ωB97M-V/C-PCM//B3LYP-D4 run on the aqueous cleavage of the Si-C bond of Si(OH)F2-CH3 (a cluster model of a low-k organosilicate) by water, 3 further explicit waters, in pure water, associative path (remark: this method missed its lab check; the change with temperature is unreliable) finished: log10(k_Eyring/s⁻¹) per bond at 80 °C in pure water = -14.3, log10(k_Eyring/s⁻¹) per bond at 160 °C in pure water = -10.8
PBE0-D3(BJ)/SMD//B3LYP-D4 run on Ge–Ge scission by F⁻ in aqueous media (germanium modeled as the Ge(GeH3)(OH)2–GeH3 cluster), direct mechanism with no adduct intermediate, 3 additional explicit waters, etchant concentration 1 mol/L (remark: this method missed its lab check; the change with temperature is unreliable; ωB97M-V's barriers for Ge and SiGe are far above those from measured etch rates) finished: log10 of the Eyring rate constant per bond (s⁻¹) at 80 °C and 1 M etchant = -5.8
PBE0-D3(BJ)/SMD//B3LYP-D4 run on aqueous oxidation of the Si-Si bond of Si(OH)3-SiH3 (a cluster model of silicon) by H2O2 with H3O⁺, stepwise oxidation by 1 molar preassociated etchant with 3 added explicit waters (remark: this method missed its lab check; the change with temperature is unreliable) finished: log10 of the Eyring rate constant per bond (s⁻¹) at 80 °C and 1 M preassociated etchant = -0.2
PBE0-D3(BJ)/SMD//B3LYP-D4 run on H3PO4-induced Ge–O bond rupture in the germanium model cluster GeH(GeH3)2–OH in aqueous media, associative attack at 1 molar etchant, with 3 more water molecules included explicitly (remark: this method missed its lab check; the change with temperature is unreliable; rough, as its top isn't a saddle) finished: log10 of the Eyring rate constant per bond (s⁻¹) at 80 °C and 1 M etchant = 4.3, log10 of the Eyring rate constant per bond (s⁻¹) at 160 °C and 1 M etchant = 4.2
ωB97M-V/C-PCM//B3LYP-D4 run on oxidative attack of H2O2 on the Ge–Si bond of the Ge(SiH3)2F–SiH3 cluster model of SiGe in water, extra explicit H2O: 3, etchant: 1 mol/L, reaction type: multistep oxidation (remark: this method missed its lab check; the change with temperature is unreliable; ωB97M-V's barriers for Ge and SiGe are far above those from measured etch rates) finished: log10 of the Eyring rate constant per bond (s⁻¹) at 80 °C and 1 M etchant = -5.0
PBE0-D3(BJ)/SMD//B3LYP-D4 run on H3O⁺-assisted cleavage of the B–O bond by HF in water for the B(OH)2-OB(OH)2 cluster model of B2O3, 3 additional explicit water molecules, 1 M preassociated etchant, associative pathway (remark: this method missed its lab check; the change with temperature is unreliable) finished: log10 of the Eyring rate constant per bond (s⁻¹) at 80 °C and 1 M preassociated etchant = 3.5
PBE0-D3(BJ)/SMD//B3LYP-D4 run on Si–Ge oxidation by HO2⁻(aq) in SiGe modeled as the Si(GeH3)3-GeH3 cluster, extra explicit H2O: 3, etchant: 1 mol/L, reaction type: multistep oxidation (remark: this method missed its lab check; the change with temperature is unreliable; ωB97M-V's barriers for Ge and SiGe are far above those from measured etch rates) finished: log10 of the Eyring rate constant per bond (s⁻¹) at 80 °C and 1 M etchant = 2.0
PBE0-D3(BJ)/SMD//B3LYP-D4 run on aqueous Si–N cleavage in a silicon nitride cluster model (ring Si(OH)2NH(SiH2NH)2, site Si(OH)2-NH, etching species HF2⁻), associative attack at 1 molar etchant, with 3 more water molecules included explicitly (remark: this method missed its lab check; the change with temperature is unreliable; ωB97M-V's Si-N barriers are far below those from measured etch rates) finished: log10 of the Eyring rate constant per bond (s⁻¹) at 80 °C and 1 M etchant = 1.6
ωB97M-V/C-PCM//B3LYP-D4 run on Si-Cl hydrolysis (aq., HF-assisted, SiH(SiH3)2-Cl cluster for post-halogen-etch Si), associative attack at 1 molar etchant, with 3 more water molecules included explicitly (remark: this method missed its lab check; the change with temperature is unreliable; rough, as its top isn't a saddle) finished: log10 of the Eyring rate constant per bond (s⁻¹) at 80 °C and 1 M etchant = 5.3
PBE0-D3(BJ)/SMD//B3LYP-D4 run on Si-Si bond cleavage in Si(SiH3)F2-SiH3 (a cluster model of silicon) by F⁻ in aqueous solution, associative attack at 1 molar etchant, with 3 more water molecules included explicitly (remark: this method missed its lab check; the change with temperature is unreliable) finished: log10 of the Eyring rate constant per bond (s⁻¹) at 80 °C and 1 M etchant = 2.7
PBE0-D3(BJ)/SMD//B3LYP-D4 run on SiGe etching by aqueous HF2⁻ plus NH4⁺ (cluster Si(GeH3)(OH)2-GeH3, Si-Ge bond broken), 3 additional explicit water molecules, 1 M preassociated etchant, associative pathway (remark: this method missed its lab check; the change with temperature is unreliable; ωB97M-V's barriers for Ge and SiGe are far above those from measured etch rates) finished: log10 of the Eyring rate constant per bond (s⁻¹) at 80 °C and 1 M preassociated etchant = 4.5
PBE0-D3(BJ)/SMD//B3LYP-D4 run on the aqueous cleavage of the Si-H bond of SiHF2-H by F⁻, 3 further explicit waters, etchant at 1 mol/L, associative path (remark: this method missed its lab check; the change with temperature is unreliable) finished: log10 of the Eyring rate constant per bond (s⁻¹) at 80 °C and 1 M etchant = -0.1
LC-ωPBE-D3(BJ)/SMD//B3LYP-D4 run on the aqueous cleavage of the Si-O bond of Si(OH)-O at a corner of the prism Si6O9, on the edge between its two triangles, whose other corners bear H (a cluster model of SiO2) by H3PO4, 3 further explicit waters, etchant at 1 mol/L, associative path (remark: this method missed its lab check; the change with temperature is unreliable) finished: log10 of the Eyring rate constant per bond (s⁻¹) at 80 °C and 1 M etchant = -1.1, log10 of the Eyring rate constant per bond (s⁻¹) at 160 °C and 1 M etchant = -0.6
ωB97M-V/C-PCM//B3LYP-D4 run on F⁻ attack on Si(CH2SiH3)2F-CH2SiH3 (a cluster representing SiC or SiCO) with Si–C cleavage in water, associative attack at 1 molar etchant, with 3 more water molecules included explicitly (remark: this method missed its lab check; the change with temperature is unreliable) finished: log10 of the Eyring rate constant per bond (s⁻¹) at 80 °C and 1 M etchant = -11.5
LC-ωPBE-D3(BJ)/SMD//B3LYP-D4 run on aqueous cleavage of the Ga-N bond of Ga(OH)2(H2O)-NHGa(OH)2(H2O) (a cluster model of GaN) by H2O2 (keeping its O-O bond), explicit solvation by 3 further H2O, 1 mol dm⁻³ etchant, mechanism in which the metal first coordinates the new ligand (remark: this method missed its lab check; the change with temperature is unreliable; the metal has fewer neighbors than in many solids, so may react far more easily than its film; the metal may hold too few waters; ωB97M-V's barriers on metals are below measured ones; forms with a further bridge, which can be much lower, were left out) finished: log10 of the Eyring rate constant per bond (s⁻¹) at 80 °C and 1 M etchant = 0.3
ωB97M-V/C-PCM//B3LYP-D4 run on the aqueous cleavage of the Ge-O bond of GeCl3-OGeH3 (a cluster model of GeO2) by water, 3 further explicit waters, in pure water, associative path (remark: this method missed its lab check; the change with temperature is unreliable; the vibrations don't confirm a saddle) finished: log10(k_Eyring/s⁻¹) per bond at 80 °C in pure water = 5.7, log10(k_Eyring/s⁻¹) per bond at 160 °C in pure water = 5.4
LC-ωPBE-D3(BJ)/SMD//B3LYP-D4 run on aqueous Si(CH2SiH3)2(OH)-CH2SiH3 + OH⁻ reaction (Si-C bond broken, SiC or SiCO cluster model), associative attack at 1 molar etchant, with 3 more water molecules included explicitly (remark: this method missed its lab check; the change with temperature is unreliable) finished: log10 of the Eyring rate constant per bond (s⁻¹) at 80 °C and 1 M etchant = -8.6
r²SCAN-D4/SMD//B3LYP-D4 run on the aqueous cleavage of the Hf-O bond of Hf(OH)3-OHf(OH)3 (a cluster model of HfO2) by HO2⁻ (keeping its O-O bond), 3 further explicit waters, etchant at 1 mol/L, a path on which the metal first binds the new group (remark: this method missed its lab check; the change with temperature is unreliable; the metal has fewer neighbors than in many solids, so may react far more easily than its film; the metal may hold too few waters; ωB97M-V's barriers on metals are below measured ones; forms with a further bridge, which can be much lower, were left out) finished: log10 of the Eyring rate constant per bond (s⁻¹) at 80 °C and 1 M etchant = 4.4
r²SCAN-D4/SMD//B3LYP-D4 run on hydrolysis of the Ga–O bond in the Ga2O3 cluster model GaF2(H2O)-OGa(OH)2(H2O) by H2O in aqueous solution, hydrolytic cleavage in neat water with 3 additional explicit waters (remark: this method missed its lab check; the change with temperature is unreliable; the metal has fewer neighbors than in many solids, so may react far more easily than its film; the metal may hold too few waters; ωB97M-V's barriers on metals are below measured ones; forms with a further bridge, which can be much lower, were left out) finished: log10(k_Eyring/s⁻¹) per bond at 80 °C in pure water = 7.5, log10(k_Eyring/s⁻¹) per bond at 160 °C in pure water = 8.5
r²SCAN-D4/SMD//B3LYP-D4 run on Si–N bond cleavage by H3PO4 together with H3O⁺ in the silicon nitride cluster model Si(NHSiH3)2F-NHSiH3 in aqueous solution, 3 additional explicit water molecules, 1 M preassociated etchant, associative pathway (remark: this method missed its lab check; the change with temperature is unreliable; ωB97M-V's Si-N barriers are far below those from measured etch rates) finished: log10 of the Eyring rate constant per bond (s⁻¹) at 80 °C and 1 M preassociated etchant = 8.0, log10 of the Eyring rate constant per bond (s⁻¹) at 160 °C and 1 M preassociated etchant = 7.2
LC-ωPBE-D3(BJ)/SMD//B3LYP-D4 run on aqueous cleavage of the Si-O bond of Si(CH3)3-OSi(OH)3 (a cluster model of a silylated oxide or low-k film) by HCl, extra explicit H2O: 3, etchant: 1 mol/L, preassociated, pathway: direct, no adduct (remark: this method missed its lab check; the change with temperature is unreliable) finished: log10 of the Eyring rate constant per bond (s⁻¹) at 80 °C and 1 M preassociated etchant = -4.0
LC-ωPBE-D3(BJ)/SMD//B3LYP-D4 run on Si–C bond hydrolysis of the low-k SiCOH model cluster Si(OH)3-CH3 in liquid water, associative reaction in pure water with 3 more waters included explicitly (remark: this method missed its lab check; the change with temperature is unreliable) finished: log10(k_Eyring/s⁻¹) per bond at 80 °C in pure water = -19.5, log10(k_Eyring/s⁻¹) per bond at 160 °C in pure water = -15.3
r²SCAN-D4/SMD//B3LYP-D4 run on aqueous-phase scission of the Si-O linkage by H3PO4 in the Si(CH3)3-OH cluster representing a low-κ SiCOH dielectric, direct mechanism with no adduct intermediate, 3 additional explicit waters, etchant concentration 1 mol/L (remark: this method missed its lab check; the change with temperature is unreliable; a structure keeps a stray imaginary mode) finished: log10 of the Eyring rate constant per bond (s⁻¹) at 80 °C and 1 M etchant = -2.3, log10 of the Eyring rate constant per bond (s⁻¹) at 160 °C and 1 M etchant = -1.0
r²SCAN-D4/SMD//B3LYP-D4 run on hydrolysis of the In–O bond in the In2O3 cluster model InF2(H2O)-OIn(OH)2(H2O) by H2O in aqueous solution, hydrolytic cleavage in neat water with 3 additional explicit waters (remark: this method missed its lab check; the change with temperature is unreliable; the metal has fewer neighbors than in many solids, so may react far more easily than its film; the metal may hold too few waters; ωB97M-V's barriers on metals are below measured ones; forms with a further bridge, which can be much lower, were left out) finished: log10(k_Eyring/s⁻¹) per bond at 80 °C in pure water = 5.8, log10(k_Eyring/s⁻¹) per bond at 160 °C in pure water = 7.0
DLPNO-CCSD(T)/CBS//B3LYP-D4 plus ωB97M-V/SMD solvation run on aqueous cleavage of the Si-F bond of Si(OSiH3)(OH)2-F (a cluster model of fluorinated SiO2) by water, associative reaction in pure water with 3 more waters included explicitly (remark: this method missed its lab check; the change with temperature is unreliable) finished: log10(k_Eyring/s⁻¹) per bond at 80 °C in pure water = -1.1, log10(k_Eyring/s⁻¹) per bond at 160 °C in pure water = -0.2
ωB97M-V/C-PCM//B3LYP-D4 run on Ge-Si oxidation reaction of GeHF2-SiH3 (a molecular model of SiGe) with aqueous peroxyacetic acid, extra explicit H2O: 3, etchant: 1 mol/L, reaction type: multistep oxidation (remark: this method missed its lab check; the change with temperature is unreliable; ωB97M-V's barriers for Ge and SiGe are far above those from measured etch rates) finished: log10 of the Eyring rate constant per bond (s⁻¹) at 80 °C and 1 M etchant = -1.6
r²SCAN-D4/SMD//B3LYP-D4 run on aqueous cleavage of the Ga-O bond of Ga(OH)2(H2O)-OZn(OH)(H2O)2 (a cluster model of an oxide of In, Ga, Zn or Sn, such as IGZO or ITO) by H2O2 (keeping its O-O bond), explicit solvation by 3 further H2O, 1 mol dm⁻³ etchant, mechanism in which the metal first coordinates the new ligand (remark: this method missed its lab check; the change with temperature is unreliable; the metal has fewer neighbors than in many solids, so may react far more easily than its film; the metal may hold too few waters; ωB97M-V's barriers on metals are below measured ones; forms with a further bridge, which can be much lower, were left out) finished: log10 of the Eyring rate constant per bond (s⁻¹) at 80 °C and 1 M etchant = 5.6
PBE0-D3(BJ)/SMD//B3LYP-D4 run on aqueous cleavage of the Si-H bond of Si-H at a corner of a ten-atom cage cut from silicon and capped with H, as on a (111) face (a cluster model of silicon) by water, associative reaction in pure water with 3 more waters included explicitly (remark: this method missed its lab check; the change with temperature is unreliable) finished: log10(k_Eyring/s⁻¹) per bond at 80 °C in pure water = -8.6, log10(k_Eyring/s⁻¹) per bond at 160 °C in pure water = -6.2
r²SCAN-D4/SMD//B3LYP-D4 run on the aqueous cleavage of the Si-Ge bond of SiH(GeH3)(SiH3)-GeH3 (a cluster model of SiGe) by F⁻, 3 further explicit waters, etchant at 1 mol/L, associative path (remark: this method missed its lab check; the change with temperature is unreliable; ωB97M-V's barriers for Ge and SiGe are far above those from measured etch rates) finished: log10 of the Eyring rate constant per bond (s⁻¹) at 80 °C and 1 M etchant = -2.1
r²SCAN-D4/SMD//B3LYP-D4 run on oxidative attack of H2O2 on the Ge–Si bond of the Ge(SiH3)(OH)2–SiH3 cluster model of SiGe in water, extra explicit H2O: 2, etchant: 1 mol/L, reaction type: multistep oxidation (remark: this method missed its lab check; the change with temperature is unreliable; ωB97M-V's barriers for Ge and SiGe are far above those from measured etch rates) finished: log10 of the Eyring rate constant per bond (s⁻¹) at 80 °C and 1 M etchant = 1.3
r²SCAN-D4/SMD//B3LYP-D4 run on splitting of Ge(OH)F2-OGe(OH)3 (GeO2 model cluster) at the Ge–O bond by H2O2 (its O–O bond remaining unbroken) under aqueous conditions, associative attack at 1 molar etchant, with 3 more water molecules included explicitly (remark: this method missed its lab check; the change with temperature is unreliable) finished: log10 of the Eyring rate constant per bond (s⁻¹) at 80 °C and 1 M etchant = 8.6
r²SCAN-D4/SMD//B3LYP-D4 run on HCl-mediated Ga–P bond scission in the GaP model cluster GaCl2(H2O)-PH2 in water, 3 extra explicit H2O, [preassociated etchant] = 1 M, via initial coordination of the entering group to the metal (remark: this method missed its lab check; the change with temperature is unreliable; the metal has fewer neighbors than in many solids, so may react far more easily than its film; the metal may hold too few waters; ωB97M-V's barriers on metals are below measured ones) finished: log10 of the Eyring rate constant per bond (s⁻¹) at 80 °C and 1 M preassociated etchant = 8.2